{"compound": "Sr₂Pd₆AuSb", "space_group": "C2/m", "method": "DFT (r2SCAN)", "quadrupole coupling size (Sb) [MHz]": 202, "highest NQR line (Sb) [MHz]": 59.6}
{"compound": "alpha-caesium perrhenate", "method": "DFT (r2SCAN)", "quadrupole coupling size (Re) [MHz]": 86.2, "highest NQR line (Re) [MHz]": 25.9, "field gradient Vzz (O) [×10²¹ V/m²]": 2.28, "field gradient's asymmetry (O)": 0.03, "quadrupole coupling size (O) [MHz]": 1.41, "highest NQR line (O) [MHz]": 0.423}
{"compound": "BaCaGaGe", "space_group": "Amm2", "method": "DFT (r2SCAN)", "quadrupole coupling size (Ca) [MHz]": 1.95, "highest NQR line (Ca) [MHz]": 0.401, "field gradient Vzz (Ga) [×10²¹ V/m²]": 2.44, "field gradient's asymmetry (Ga)": 0.99, "quadrupole coupling size (Ga) [MHz]": 10.1, "highest NQR line (Ga) [MHz]": 5.81}
{"compound": "CuAg₂Zn", "space_group": "P4mm", "method": "DFT (r2SCAN)", "quadrupole coupling size (Zn) [MHz]": 0.728, "highest NQR line (Zn) [MHz]": 0.218}
{"compound": "C10H16ClN2S4Sb", "space_group": "P-1", "method": "r2SCAN+rVV10", "quadrupole coupling size (Cl) [MHz]": 22.7, "highest NQR line (Cl) [MHz]": 11.3}
{"compound": "VCrNi₁₄", "space_group": "P4/mmm", "method": "DFT (r2SCAN)", "quadrupole coupling size (Cr) [MHz]": 3.91, "highest NQR line (Cr) [MHz]": 1.95}
{"compound": "trirutile-type Li2MoF6", "space_group": "P42/mnm", "method": "r2SCAN+U", "quadrupole coupling size (Mo) [MHz]": 8.37, "highest NQR line (Mo) [MHz]": 2.51}
{"compound": "KNaOsCl6", "space_group": "P312", "method": "r2SCAN+rVV10", "quadrupole coupling size (Na) [MHz]": 1.09, "highest NQR line (Na) [MHz]": 0.550, "field gradient Vzz (Cl) [×10²¹ V/m²]": 18.4, "field gradient's asymmetry (Cl)": 0.26, "quadrupole coupling size (Cl) [MHz]": 36.3, "highest NQR line (Cl) [MHz]": 18.4}
{"compound": "VO₂Te", "space_group": "C2/m", "method": "r2SCAN+U+rVV10", "quadrupole coupling size (O) [MHz]": 1.14, "highest NQR line (O) [MHz]": 0.332, "field gradient Vzz (Te) [×10²¹ V/m²]": -66.1, "field gradient's asymmetry (Te)": 0.11}
{"compound": "CaLa₂Ni₄In₂", "space_group": "C2/m", "method": "DFT (r2SCAN)", "quadrupole coupling size (La) [MHz]": 32.7, "highest NQR line (La) [MHz]": 7.00, "field gradient Vzz (In) [×10²¹ V/m²]": 18.0, "field gradient's asymmetry (In)": 0.16, "quadrupole coupling size (In) [MHz]": 335, "highest NQR line (In) [MHz]": 55.8}
{"compound": "ordered Ba₀.₅Sr₀.₅Cu₅", "space_group": "Pmmm", "method": "DFT (r2SCAN)", "quadrupole coupling size (Sr) [MHz]": 56.0, "highest NQR line (Sr) [MHz]": 9.33}
{"compound": "ScHfIr", "space_group": "Pnma", "method": "DFT (r2SCAN)", "quadrupole coupling size (Hf) [MHz]": 536, "highest NQR line (Hf) [MHz]": 108}
{"compound": "BiBr2Cl", "space_group": "C2/m", "method": "r2SCAN+rVV10", "quadrupole coupling size (Br) [MHz]": 182, "highest NQR line (Br) [MHz]": 91.0, "field gradient Vzz (Cl) [×10²¹ V/m²]": -10.4, "field gradient's asymmetry (Cl)": 0.19, "quadrupole coupling size (Cl) [MHz]": 20.6, "highest NQR line (Cl) [MHz]": 10.3}
{"compound": "CsCoC4O4", "space_group": "I-4", "method": "DFT (r2SCAN)", "quadrupole coupling size (O) [MHz]": 0.122, "highest NQR line (O) [MHz]": 0.036}
{"compound": "Hf₄CoCuP₂", "space_group": "Pm", "method": "DFT (r2SCAN)", "quadrupole coupling size (Cu) [MHz]": 19.1, "highest NQR line (Cu) [MHz]": 10.9}
{"compound": "Y₂WRu₅B₂", "space_group": "P4/mbm", "method": "DFT (r2SCAN)", "quadrupole coupling size (B) [MHz]": 0.100, "highest NQR line (B) [MHz]": 0.052}
{"compound": "NbNi6Ga", "space_group": "P-6m2", "method": "DFT (r2SCAN)", "quadrupole coupling size (Ga) [MHz]": 2.46, "highest NQR line (Ga) [MHz]": 1.23}
{"compound": "HfTi2Bi", "space_group": "P4/mmm", "method": "DFT (r2SCAN)", "quadrupole coupling size (Ti) [MHz]": 13.1, "highest NQR line (Ti) [MHz]": 2.80, "field gradient Vzz (Bi) [×10²¹ V/m²]": 4.84, "field gradient's asymmetry (Bi)": 0.00, "quadrupole coupling size (Bi) [MHz]": 49.4, "highest NQR line (Bi) [MHz]": 8.23}
{"compound": "Ga2AlVO6", "space_group": "C2/c", "method": "r2SCAN+U", "quadrupole coupling size (Al) [MHz]": 3.30, "highest NQR line (Al) [MHz]": 0.939, "field gradient Vzz (V) [×10²¹ V/m²]": -7.10, "field gradient's asymmetry (V)": 0.49, "quadrupole coupling size (V) [MHz]": 8.93, "highest NQR line (V) [MHz]": 1.87}
{"compound": "Zr6RuN", "space_group": "P-1", "method": "DFT (r2SCAN)", "quadrupole coupling size (N) [MHz]": 0.681, "highest NQR line (N) [MHz]": 0.673}
{"compound": "Li2GeBr4", "space_group": "Fdd2", "method": "r2SCAN+rVV10", "quadrupole coupling size (Ge) [MHz]": 2.51, "highest NQR line (Ge) [MHz]": 0.400}
{"compound": "RbHgSb", "space_group": "P6₃/mmc", "method": "r2SCAN+rVV10", "quadrupole coupling size (Sb) [MHz]": 451, "highest NQR line (Sb) [MHz]": 135}
{"compound": "MnH2S2", "space_group": "C2/m", "method": "r2SCAN+rVV10", "quadrupole coupling size (H) [MHz]": 0.223, "highest NQR line (H) [MHz]": 0.168, "field gradient Vzz (S) [×10²¹ V/m²]": -3.00, "field gradient's asymmetry (S)": 0.06, "quadrupole coupling size (S) [MHz]": 5.03, "highest NQR line (S) [MHz]": 2.52}
{"compound": "Pd₇GaAs₂", "space_group": "I4/mmm", "method": "DFT (r2SCAN)", "quadrupole coupling size (As) [MHz]": 27.0, "highest NQR line (As) [MHz]": 13.5}